Computed values

1. the gas-phase oxidative addition IrCp + SiH2Cl2 → Ir(SiH2Cl)CpCl: PW6B95-D3(BJ)//ωB97X-D3(BJ) (remark: the same calculation in ωB97M-V missed its lab check on transition metals' reaction enthalpies; strong spin-orbit coupling is left out) ΔH_r(T = 298 K) -313.6 kJ mol⁻¹
2. gas-phase reaction MoOF3 → MoF3 + O: ωB97M-V//PBE0-D3(BJ) (remark: not checked against measurements) ΔH_r(T = 298 K) 566.0 kJ mol⁻¹